Task: estimate the r²SCAN result for Cu2PdSi (space group Fmmm, no. 69).
Answer: lattice constant a 5.056 Å, lattice constant b 5.060 Å, lattice constant c 7.842 Å, density 8.661 g/cm³, mean distance to the nearest neighbour 2.528 Å and mean distance from Pd to its 12 nearest neighbours 2.612 Å

Task: estimate the r²SCAN result for a Zn dopant on a Si site (next to 6 Ni and 2 Si) in Ni3PtSi4 (space group P2_1/m, no. 11) (1 in 16).
Answer: lattice constant a 5.237 Å, lattice constant b 3.406 Å, lattice constant c 11.44 Å, mean distance from the doped site to its 8 nearest neighbours 2.532 Å and change in volume per atom 0.293 %

Task: estimate the r²SCAN result for a Mg dopant on a Si site in CaF2-type NiSi2 (1 in 32).
Answer: lattice constant a 5.391 Å, mean distance from the doped site to its 4 nearest neighbours 2.458 Å and change in volume per atom 0.650 %

Task: estimate the r²SCAN result for an Ag dopant on a Zn site in Al3Ga4ZnCa2 (space group P-4m2, no. 115) (1 in 4).
Answer: lattice constant a 4.248 Å, lattice constant c 10.98 Å, mean distance from the doped site to its 4 nearest neighbours 2.646 Å and change in volume per atom 0.269 %

Q: What does r²SCAN give for a Sn dopant on a Ge site in In4BaGe2 (space group P4_2/mnm, no. 136) (1 in 8)?
A: The lattice constant a is 9.187 Å, the lattice constant c is 4.558 Å, the mean distance from the doped site to its 6 nearest neighbours is 3.077 Å and the change in volume per atom is 1.532 %.

Q: What does r²SCAN give for Nb5BaO8 (space group P4/m, no. 83)?
A: The lattice constant a is 6.625 Å and the lattice constant c is 4.118 Å.

Task: estimate the r²SCAN result for Ta substituting for Mo in ZrMo2B4 (space group C2/m) (1 in 10).
Answer: lattice constant a 4.555 Å, lattice constant b 13.93 Å, lattice constant c 3.139 Å, mean distance from the doped site to its 7 nearest neighbours 2.393 Å and change in volume per atom 0.539 %

Task: estimate the r²SCAN result for a Sn dopant on a Ga site (site 1 of 7) in Ga7P2Sb5 (space group Cm, no. 8) (1 in 21).
Answer: lattice constant a 7.349 Å, lattice constant b 4.230 Å, lattice constant c 24.24 Å, mean distance from the doped site to its 4 nearest neighbours 2.714 Å and change in volume per atom 1.698 %

Q: What does r²SCAN give for Al3In4P6Sb (space group P1, no. 1)?
A: The lattice constant a is 4.112 Å, the lattice constant b is 7.082 Å and the lattice constant c is 12.34 Å.

Task: estimate the GGA-PBEsol result for an Au dopant on a Rh site in RhIr9Nb2 (space group P4/mmm, no. 123) (1 in 4).
Answer: lattice constant a 3.867 Å, lattice constant c 11.62 Å, mean distance from the doped site to its 12 nearest neighbours 2.779 Å and change in volume per atom 0.500 %

Q: What does r²SCAN give for Sb substituting for Bi in Pd6ZnBi (space group P4/mmm) (1 in 4)?
A: The lattice constant a is 3.997 Å, the lattice constant c is 7.877 Å, the mean distance from the doped site to its 12 nearest neighbours is 2.831 Å and the change in volume per atom is -0.770 %.

Q: What does r²SCAN give for CoTa6C3S6 (space group C2/m, no. 12)?
A: The lattice constant a is 5.719 Å, the lattice constant b is 9.904 Å and the lattice constant c is 8.687 Å.

Q: What does r²SCAN give for ZnS (space group P3m1, no. 156)?
A: The lattice constant a is 3.805 Å and the lattice constant c is 24.93 Å.

Q: What does r²SCAN give for a Cd dopant on an Al site in ordered In0.8Al0.2Sb (space group I-4, no. 82) (1 in 4)?
A: The lattice constant a is 10.26 Å, the lattice constant c is 6.484 Å, the mean distance from the doped site to its 4 nearest neighbours is 2.791 Å and the change in volume per atom is 0.700 %.

Q: What does r²SCAN give for Pb2HfRuO6 (space group I4/m)?
A: The lattice constant a is 5.673 Å, the lattice constant c is 8.133 Å, the density is 10.02 g/cm³, the mean distance to the nearest neighbour is 2.129 Å and the shortest distance between two atoms is 1.984 Å.

Q: What does r²SCAN give for Pd6Ca2As3 (space group P-62m, no. 189)?
A: The lattice constant a is 7.350 Å, the lattice constant c is 4.354 Å, the density is 7.691 g/cm³, the mean distance to the nearest neighbour is 2.558 Å and the shortest distance between two atoms is 2.460 Å.